Calculated properties

Within G0W0@ωB97X-D3(BJ)//ωB97X-D3(BJ), gaseous PtHMe3 (name: hydridotrimethylplatinum) (remark: not checked against measurements) is found to have an electron binding energy of occupied level 7, numbered downward from the highest with degenerate levels taken together of 13.0 eV, an electron binding energy of occupied level 8, numbered downward from the highest with degenerate levels taken together of 14.3 eV, an electron binding energy of occupied level 9, numbered downward from the highest with degenerate levels taken together of 14.9 eV, an electron binding energy of occupied level 10, numbered downward from the highest with degenerate levels taken together of 15.3 eV, an electron binding energy of occupied level 11, numbered downward from the highest with degenerate levels taken together of 21.0 eV and an electron binding energy of occupied level 12, numbered downward from the highest with degenerate levels taken together of 22.6 eV.
An O atom (bonded to 3 Ga; 3.93 Å from the defect) at an O vacancy with one H 2.0 Å away (charge -1; as H on metal; the missing O was bonded to 3 Ga; the metals nearest to the vacant site are Ga at 1.2 Å, Ga at 1.5 Å, Ga at 2.9 Å, Ga at 3.3 Å and Ga at 3.5 Å) in amorphous Ga-Zn-O with Ga:Zn = 5:1 was studied in r²SCAN (remark: not checked against measurements; a learned potential made the glass; metals trap two of the electrons; includes a lasting rearrangement of the glass; without the cell's charged background, about 0.2 eV higher per unit of positive charge; with the core hole its sign may differ), where its initial-state O 1s core-level shift (CLS) from the mean O binding energy in the defect-free film equals 0.51 eV and its ΔEB(O 1s, initial state) with respect to the same site in the defect-free cell equals 0.05 eV.